Calculated properties

Task: estimate the GGA-PBEsol result for SiWSe5 (#107).
Answer: formation enthalpy 0.3 eV per atom

Q: What does GGA-PBEsol give for Cd3MgSe4 (#215) (remark: without LO-TO splitting)?
A: The highest phonon wavenumber at q = 0 (without LO–TO splitting) is 275 1/cm.

Q: What does GGA-PBE give for C15 ScAl2 (Fd-3m)?
A: The formation enthalpy is -0.5 eV per atom.
In experiments on it, the formation enthalpy is -141.6 kJ/mol (reaction calorimetry).

Task: estimate the MACE-MPA-0 (machine-learned potential) result for TiMoN2 (#164) (uniaxially strained by +3% along [1-100]).
Answer: mean atomic volume 10 A^3/atom

Q: What does GGA-PBE give for scandium borate (#167) (in the AlBO3 lattice)?
A: The harmonic mean of the directional hole effective masses is 1.330 m0.

Task: estimate the r²SCAN result for ZrPt2NiSi4 (#6) (uniaxial [001] strain of +2.4%, laterally clamped).
Answer: electronic DOS in a window of about ±0.2 eV centered on the Fermi energy 0.503 states/eV per atom

Task: estimate the DFT-LDA result for Ga2AlN3 (P3m1) (+1.5% uniaxial strain along [11-20]) (remark: without LO-TO splitting).
Answer: highest phonon wavenumber at q = 0 (without LO–TO splitting) 760 1/cm

Q: What does HSE06@PBE give for a two-dimensional (2D) nanosheet of BiSbSe3 (uniaxial Δa/a0 = +2%, with a the shortest lattice vector)?
A: The calculated direct gap Eg,dir is 1.455 eV.

Task: estimate the rev-vdW-DF2 result for Y2Pt2BiSb (#160).
Answer: mean atomic volume 25 A^3/atom

Task: estimate the DFT-LDA result for a two-dimensional (2D) nanosheet of In5GaSe6 (strained +1.2% along both in-plane axes).
Answer: E(ε) − E(0) 2.367 meV/atom and mean in-plane 2D stress (positive = tensile) 0.913 N/m

Q: What does GGA-PBE give for In2AlGaO6 (R3)?
A: The calculated direct gap Eg,dir is 2.015 eV.

Q: What does PET-OMat-S (machine-learned potential) give for Fe2Pt2PdNi3 (#25)?
A: The lowest zone-center optical phonon frequency (negative if imaginary) is 90.45 1/cm.

Task: estimate the GGA-PBEsol result for Ga3AlN2P2 (#35) ((001) biaxial strain, ε∥ = +3.6%, ε⊥ = 0) (remark: without LO-TO splitting).
Answer: highest phonon wavenumber at q = 0 (without LO–TO splitting) 482 1/cm

Task: estimate the GW (G₀W₀@PBE) result for SnPtS4 (#164).
Answer: calculated band gap 1.1 eV

Q: What does GGA-PBE give for Cd4S3Se (#8) (biaxially strained by -3% in the (001) plane)?
A: The first-shell S bond distance (max.) is 2.579 Å and the perpendicular strain ε⊥ along the (001) normal is 3.368 %.

Q: What does PBE+SOC give for In4Te2SeS (Pm)?
A: The calculated band gap is 0.7 eV.

Q: What does SCAN give for GaNbO4 (C2/m)?
A: The calculated direct gap Eg,dir is 4.342 eV.

Task: estimate the SCAN result for rock salt chromium nitride (remark: not the ground state).
Answer: calculated band gap 0.0 eV

Task: estimate the GGA-PBE result for SiGe (#25) (biaxially strained by +2.4% in the (001) plane).
Answer: lattice parameter along the a axis 4.056 Å, unit cell dimension b 8.117 Å, c 5.489 Å, calculated density 3.702 g/cm3, mean nearest-neighbor separation 2.424 Å and shortest Ge–neighbor distance in the first coordination shell 2.436 Å

Q: What does DFT-LDA give for low-temperature lithium arsenate?
A: The calculated band gap is 4.1 eV.

Task: estimate the GGA-PBE result for CuAu-ordered InGaSb2 ((110) biaxial strain, ε∥ = -4.5%, ε⊥ = 0).
Answer: mean nearest-neighbor separation 2.670 Å, shortest In–neighbor distance in the first coordination shell 2.765 Å and first-shell In bond distance (max.) 2.765 Å

Q: What does GGA-PBE give for CaCoOS (#63)?
A: The mean atomic volume is 16 A^3/atom.

Q: What does GGA-PBEsol give for SnSi7C4Ge4 (P3m1)?
A: The lattice parameter along the a axis is 3.529 Å, the c is 23.70 Å, the calculated density is 4.246 g/cm3, the mean nearest-neighbor separation is 2.067 Å, the shortest Ge–neighbor distance in the first coordination shell is 2.274 Å and the first-shell Ge bond distance (max.) is 2.385 Å.

Task: estimate the HSE06@PBE result for Sr6CN2Te (#123) (pressure: 2 GPa).
Answer: calculated band gap 0.8 eV

Task: estimate the GGA-PBEsol result for Hf4AlN3 (#194) (biaxially strained by -0.5% in the (0001) plane).
Answer: electronic DOS in a window of about ±0.4 eV centered on the Fermi energy 0.220 states/eV per atom, E(ε) − E(0) 0.848 meV/atom and avg. in-plane stress (+ = tension) -2.077 GPa

Q: What does PET-OMat-S (machine-learned potential) give for GaSc3O6 (#146) (biaxially strained by -0.5% in the (0001) plane)?
A: The E(ε) − E(0) is 0.636 meV/atom and the avg. in-plane stress (+ = tension) is -1.770 GPa.

Task: estimate the GGA-PBE result for Li2LaAl (Fm-3m).
Answer: electronic DOS in a window of about ±0.2 eV centered on the Fermi energy 0.325 states/eV per atom, isotropic shear modulus μ (Hill approximation) 25.20 GPa, E_VRH 62.62 GPa, elastic stiffness c11 72.09 GPa, elastic stiffness c12 24.68 GPa and elastic stiffness c44 26.25 GPa

Task: estimate the PW91 result for SnSiO4 (#65) (pressure: 6 GPa).
Answer: electron effective mass 0.28 m0

Task: estimate the GGA-PBE result for Hf3Zr4Sn (#25).
Answer: first-shell Hf bond distance (max.) 3.251 Å

Q: What does GFN1-xTB (tight binding) give for NbWS4 (#187) (uniaxially strained by +2% along [11-20])?
A: The electronic DOS in a window of about ±0.2 eV centered on the Fermi energy is 0.753 states/eV per atom, the E(ε) − E(0) is 2.943 meV/atom and the uniaxial stress (tension positive) is 2.643 GPa.

Task: estimate the GFN1-xTB (tight binding) result for Bi8Se3Te (#156) (remark: doubtful: it relaxed to a cell whose proportions differ from the given one's by over 8%).
Answer: mean atomic volume 29 A^3/atom

Task: estimate the GGA-PBE result for silver bismuth selenide (#156).
Answer: formation enthalpy -0.1 eV per atom
In experiments on AgBiSe2 (P-3m1), the formation enthalpy is -94.1 kJ/mol (298 K, EMF).